Calculated properties

[M08-HX] CsKCu2C4 (space group P4/mmm): onset of strong absorption (10 per μm) = 5.319 eV, reflectance at 589 nm = 6.832 %, refractive index at 589 nm = 1.708, extinction coefficient at 589 nm = 0.000, refractive index at 193 nm = 2.048, extinction coefficient at 193 nm = 0.763
[r2SCAN] barium tin fluoride (Ba3SnF2) (space group Cmcm, #63), at 1 GPa: onset of strong absorption (10 per μm) = 1.290 eV, reflectance at 589 nm = 39.68 %, refractive index at 589 nm = 3.097, extinction coefficient at 589 nm = 1.937, refractive index at 193 nm = 0.749, extinction coefficient at 193 nm = 0.833
[GW (G₀W₀@HSE06)] Al2SeSCl2 (space group Pm, #6), -1.2% strain applied along the [010] axis: onset of strong absorption (10 per μm) = 6.638 eV, reflectance at 589 nm = 9.707 %, refractive index at 589 nm = 1.905, extinction coefficient at 589 nm = 0.000, refractive index at 193 nm = 2.513, extinction coefficient at 193 nm = 0.059
[r2SCAN] CdHgTiSe4 (space group I-4): onset of strong absorption (10 per μm) = 1.896 eV, reflectance at 589 nm = 36.17 %, refractive index at 589 nm = 3.783, extinction coefficient at 589 nm = 0.910, refractive index at 193 nm = 1.860, extinction coefficient at 193 nm = 1.321
[PBE0] lanthanum copper antimonide (La3Cu3Sb4) (space group I-43d, #220): onset of strong absorption (10 per μm) = 1.846 eV, reflectance at 589 nm = 48.71 %, refractive index at 589 nm = 5.443, extinction coefficient at 589 nm = 0.966, refractive index at 193 nm = 1.556, extinction coefficient at 193 nm = 2.526
[r2SCAN] sodium cadmium indium sulfide (NaCd2InS4) (space group Cm, #8): onset of strong absorption (10 per μm) = 3.219 eV, reflectance at 589 nm = 17.22 %, refractive index at 589 nm = 2.405, extinction coefficient at 589 nm = 0.166, refractive index at 193 nm = 2.261, extinction coefficient at 193 nm = 1.333
[PBEsol] ScAl6GaN8 (space group P3m1): onset of strong absorption (10 per μm) = 3.883 eV, reflectance at 589 nm = 16.96 %, refractive index at 589 nm = 2.401, extinction coefficient at 589 nm = 0.000, refractive index at 193 nm = 2.863, extinction coefficient at 193 nm = 1.282
[HSE06] Zr2HfS2Se4 (space group P3m1), -1.5% biaxial strain in the (0001) plane: onset of strong absorption (10 per μm) = 1.974 eV, reflectance at 589 nm = 40.31 %, refractive index at 589 nm = 4.309, extinction coefficient at 589 nm = 0.829, refractive index at 193 nm = 2.500, extinction coefficient at 193 nm = 1.882
[r2SCAN] rubidium vanadium bromide (RbVBr6) (space group F-43m, #216), lattice parameters set to CsVBr6 values: onset of strong absorption (10 per μm) = 1.050 eV, reflectance at 589 nm = 5.359 %, refractive index at 589 nm = 0.949, extinction coefficient at 589 nm = 0.461, refractive index at 193 nm = 1.489, extinction coefficient at 193 nm = 0.088
[PBEsol] LaBi2O4Cl (space group P4/mmm, #123), (001) in-plane biaxial strain of +1%, no out-of-plane cell relaxation: onset of strong absorption (10 per μm) = 3.377 eV, reflectance at 589 nm = 21.13 %, refractive index at 589 nm = 2.699, extinction coefficient at 589 nm = 0.079, refractive index at 193 nm = 1.750, extinction coefficient at 193 nm = 1.902
[PBEsol] Bi2AlS4I (space group C2/m, #12), (001) in-plane biaxial strain of -1%: onset of strong absorption (10 per μm) = 2.264 eV, reflectance at 589 nm = 38.10 %, refractive index at 589 nm = 4.209, extinction coefficient at 589 nm = 0.260, refractive index at 193 nm = 1.628, extinction coefficient at 193 nm = 1.407
[HSE06] PbS2O8 (space group C2/m, #12): onset of strong absorption (10 per μm) = 2.966 eV, reflectance at 589 nm = 12.35 %, refractive index at 589 nm = 2.083, extinction coefficient at 589 nm = 0.000, refractive index at 193 nm = 1.868, extinction coefficient at 193 nm = 0.118
[DD-r2SCANH+SOC] CBr4 (tetrabromomethane) (space group I-42m, #121): onset of strong absorption (10 per μm) = 6.951 eV, reflectance at 589 nm = 7.318 %, refractive index at 589 nm = 1.742, extinction coefficient at 589 nm = 0.000, refractive index at 193 nm = 2.146, extinction coefficient at 193 nm = 0.069; vs experiment: CBr4 (monoclinic, C2/c): refractive index 1.726 (at 589 nm, greatest principal value)
[HSE06] beryllium calcium oxide (BeCaO2) (space group I-42d, #122), (001) in-plane biaxial strain of +1.5%: onset of strong absorption (10 per μm) = 7.388 eV, reflectance at 589 nm = 7.880 %, refractive index at 589 nm = 1.780, extinction coefficient at 589 nm = 0.000, refractive index at 193 nm = 2.084, extinction coefficient at 193 nm = 0.000
[HSE06] LiNbO3-type zinc metagermanate, (11-20) in-plane biaxial strain of -2.4%, no out-of-plane cell relaxation: onset of strong absorption (10 per μm) = 5.684 eV, reflectance at 589 nm = 9.975 %, refractive index at 589 nm = 1.923, extinction coefficient at 589 nm = 0.000, refractive index at 193 nm = 2.176, extinction coefficient at 193 nm = 0.234
[r2SCANh] lanthanum molybdenum oxide (La2MoO6) (space group I-42m, #121), at 3 GPa: onset of strong absorption (10 per μm) = 5.285 eV, reflectance at 589 nm = 12.06 %, refractive index at 589 nm = 2.064, extinction coefficient at 589 nm = 0.000, refractive index at 193 nm = 2.155, extinction coefficient at 193 nm = 0.499